DFT results

Formula	Space group	Case	Method	Remark	Result
Lu2InAl2As(010) surface	Amm2	film thickness 4.2 Å	PBE+D3	-	DOS within ~0.2 eV of E_F 0.633 states/eV per atom
MgPb3(11-20) surface	P-6m2	film thickness 3.5 Å	PBE	doubtful	DOS within ~0.2 eV of E_F 0.663 states/eV per atom
LaPd2Ge2(100) surface	I4/mmm	film thickness 8.8 Å	r²SCAN	doubtful: it includes the strain energy of another functional's geometry	surface energy 1.3 J/m²
In2AlGaP3As	Amm2	Al_{In}^0 defect, calculated in a cell of 32 atoms	mBJ	-	calculated maximum bandgap in the neighbourhood of the Fermi energy 1.707 eV; calculated gap between the highest occupied and lowest unoccupied levels 1.707 eV